DFT results

When RhFe$_{3}$ [#223] is calculated with r2SCAN meta-GGA, the magnetic moment per atom is 2.4 μB per atom. In experiments on Fe0.75Rh0.25 (alloy), the saturation moment per atom is 2.39 μB (0 K).
We ran HSE06 hybrid DFT on LaB$_{3}$O$_{6}$ [#4] and found that its magnetic moment per atom is 0.0 μB per atom.
We ran r2SCAN meta-GGA on Al$_{6}$Nb [#148] and found that its magnetic moment per atom is 0.0 μB per atom.
When GeS [P63mc] is calculated with HSEsol, the magnetic moment per atom is 0.0 μB per atom.
We ran r2SCAN meta-GGA on GaNdSrO$_{4}$ [#63] (remark: 4f moments left out) and found that its magnetic moment per atom is 0.0 μB per atom.
We ran r2SCAN meta-GGA on Be$_{4}$Cu [#166] and found that its magnetic moment per atom is 0.0 μB per atom.
We ran r2SCAN meta-GGA on V$_{3}$TiO [#129] and found that its magnetic moment per atom is 0.0 μB per atom.
When Bi$_{2}$La [#64] is calculated with r²SCAN+rVV10, the magnetic moment per atom is 0.0 μB per atom.